DFT results

r²SCAN run on Ti6IrCu (Pm-3) finished: lattice constant a = 4.992 Å, density = 7.246 g/cm³, mean distance to the nearest neighbour = 2.569 Å, mean distance from Cu to its 12 nearest neighbours = 2.791 Å
r²SCAN run on Co7Ag3 (Amm2) finished: formation energy = 0.3 eV/atom